Crystal & Space group & Case & Functional & Result \\
\hline
Sr₂ZrTaO₆ & Fm3̄m & -0.5% strain applied along the [110] axis & HSE06 & electronic DOS in a window of about ±0.2 eV centered on the Fermi energy 0.176 states/eV per atom \\
Sr5Cu & P4/mmm & - & PBEsol & electronic DOS in a window of about ±0.2 eV centered on the Fermi energy 0.967 states/eV per atom; Voigt–Reuss–Hill shear modulus 9.03 GPa; E_Hill 22.87 GPa; second-order elastic constant C11 39.83 GPa; second-order elastic constant C12 -0.70 GPa; second-order elastic constant C13 10.51 GPa \\